Formula	Symmetry	System	Functional	Remark	Result
gas-phase dissociative electron attachment e⁻ + CuH(dmap) → Cu(dmap)⁻ + H	-	dmap: 1-dimethylamino-2-propoxo	r2SCAN-D4//ωB97X-D3(BJ)	not checked against measurements	thermochemical threshold energy at 0 K 2.03 eV
non-crystalline Si3N4 with 4.3 surface NH2 and 4.3 surface NH per square nanometer	-	reaction Ge2H6 → Ge2H5* + H* (with the H going to the surface's N, opening one of the surface's Si-N bonds), slab cell with a surface area of 1.16 nm²	HSE06-D3(BJ)//r2SCAN+rVV10	not checked against measurements; its edge-sharing tetrahedra may be unusually reactive; one patch of a glass that a learned potential made; the slab has a lower form	reaction energy (from the separated reactants to the adsorbed products) -0.26 eV
BH* → B* + H* on Ir(211)	-	-	rev-vdW-DF2	this method missed its lab check; the saddle is mainly another motion than the bond's breaking	activation barrier from the adsorbed reactant 0.24 eV
layered hexagonal phase of AlN containing zinc at 8.33% and silicon at 8.33% of the cation sites, constrained to stay flat	-	εxx = εyy = +2% referred to the wurtzite phase's (0001) plane, one SQS realization, Al40Zn4Si4N48	r2SCAN+rVV10	not checked against measurements	energy relative to the wurtzite film 314.7 meV per formula unit
gas-phase dissociative ionization e⁻ + BH2(tBu) → BH2⁺ + tBu + 2 e⁻	-	-	PBE0-D3(BJ)//ωB97X-D3(BJ)	not checked against measurements	thermochemical threshold energy at 0 K 12.31 eV
gaseous VF3	-	-	r2SCAN-D4//PBE0-D3(BJ)	-	energy of the broken-symmetry singlet relative to the triplet 27.8 kJ/mol
amorphous In-Ga oxide (In:Ga = 1:1)	-	In atom (bonded to 6 O at 2.10 to 2.55 Å), defect-free, quenched sample 4	LAK on r2SCAN geometries	such values missed their lab check, which had only other elements; a learned potential made the glass; the sign means little, as η is near 1	quadrupole coupling C_Q of ¹¹⁵In -139 MHz
4H-SiC	P63mc	B on C's site, on the quasi-cubic site of C, net spin 2 μB at charge +1 and 1 μB at charge 0	DD-r2SCAN	such values missed their lab check	emission width at 0 K (electron capture at charge +1) 0.41 eV